compound, system, method, remark, quadrupole coupling C_Q of ¹¹⁵In [MHz]
underdense amorphous InGaZnO₄ of density 4.75 g/cm³, "In atom (bonded to 5 O; 3.56 Å from the defect) at an O vacancy (charge 0; the missing O was bonded to 2 In and 1 Zn; nearest metals In at 1.8 Å, Zn at 2.2 Å, In at 2.5 Å, Ga at 3.3 Å and In at 3.6 Å)", LAK on r²SCAN geometries, "such values missed their lab check, which had only other elements; a learned potential made the glass; includes a lasting rearrangement of the glass", 343